First-principles data

Compound	Symmetry	System	Method	Remark	Result
Mg4AgAu5InHg	P2/m	-	PET-MAD-S 1.6 (machine-learned potential)	-	formation energy -0.41 eV/atom
TiNb2WAl12	Cmm2	neutral Nb-on-Al antisite (next to 8 Al, 1 Nb, 1 Ti and 2 W), 48-atom cell	BEEF-vdW	-	density of states within about 0.4 eV of the Fermi level 0.277 states/eV per atom
monoclinic Cu4 Fe3 Ga1 S8	C2	-	MACE-MPA-0 (machine-learned potential)	not the ground state	elastic Debye temperature 253.7 K
hexagonal Au1 Ga1 Hf4 N2	P-6m2	(11-20)-oriented surface, 8.0 Å thick layer	HSE	-	work function 3.34 eV
TaAu2Cu	P4mm	(110) surface, 4.1 Å film	r²SCAN	-	surface energy 1.61 J/m2
tetragonal Ni1 O6 Sr2 Ta1	I4/m	neutral Ta-on-Sr antisite (Ta_Sr), pure-element reservoirs, 40-atom supercell	r²SCAN	-	formation energy 0.17 eV
tetragonal Ba1 F1 Mn1 P1	P4/nmm	-	HSE	-	largest spin moment on one atom 3.521 μB
L21 ZrPd₂Sn	-	-	optB88-vdW	-	density of states within about 0.4 eV of the Fermi level 0.469 states/eV per atom